First-principles data

BaAg2SiSe4 in I222 | r2SCAN+rVV10 | modulus of rigidity 17.1 GPa | Young's modulus (Y) 45.2 GPa | Poisson's ratio 0.32 | D_calc 5.61 g/cm^3 | hydrostatic bulk modulus 39.5 GPa | elastic anisotropy index Aᵁ 0.69 [lab value: BaAg2SiSe4 (tetragonal, I-42m): density 5.631 g/cm³ (calculated from X-ray cell)]